PBEsol gives TaNbO4 (#47) a density of states N(E) averaged over approximately EF ± 0.4 eV of 0.429 states/eV per atom.

r²SCAN gives NbSi3C4 (P3m1) (remark: doubtful: the average over energy may be far from the value at the Fermi level itself, and can even change the other way) a density of states N(E) averaged over approximately EF ± 0.4 eV of 0.170 states/eV per atom.